DFT results

DFT-PBEsol gives LiCuIn2Te4 (I-4) ((001)-plane biaxial strain: +2%) a lattice parameter a of 6.379 angstrom, a c-axis length of 12.31 angstrom, a mass density of 5.375 g/cm³, a mean nearest-neighbor separation of 2.653 angstrom, a shortest Te–neighbor distance in the first coordination shell of 2.572 angstrom and a maximum first-shell bond length around tellurium of 2.828 angstrom. DFT-PBE predicts that TiTaNbC3 (P-3m1) (ordering with P-3m1 symmetry, 0% of pairs unlike) (remark: doubtful: it includes the strain energy of another functional's geometry) has a formation energy of -0.76 eV per atom. DFT-PBE gives RhCu3 (Cmmm) ((001)-plane biaxial strain: +0.75%) (remark: doubtful) an average in-plane normal stress (+ tensile, − compressive) of 2.028 GPa. LAK predicts that HgZnTe2 (P3m1) has a volume per atom of 33.9 Å^3/atom. DFT-PBE gives rock-salt TiN (Fm-3m) a density of states N(E) averaged over approximately E_F ± 0.2 eV of 0.407 states/eV per atom and a Fermi velocity averaged over the Fermi surface of 7.258 10⁵ m/s. DFT-PBEsol gives an ultrathin sheet of VCrCl6 (ΔL/L_0 = +1% along the in-plane direction orthogonal to a shortest lattice vector, other dimensions clamped) (remark: doubtful: the cells may differ in a second way, such as a distortion that only some of them made, so their differences needn't come from the stated change) a total energy per atom referenced to zero strain of -0.829 meV per atom and an in-plane uniaxial stress (+ tensile, − compressive) of 0.154 N/m. DFT (r2SCAN) gives Sc4In3YN8 (Pm) an average Y-site bond length (6 nearest neighbors) of 2.350 angstrom. PBE+U gives Gd3Ag2P4 (Pnnm) a volume per atom of 21.9 Å^3/atom.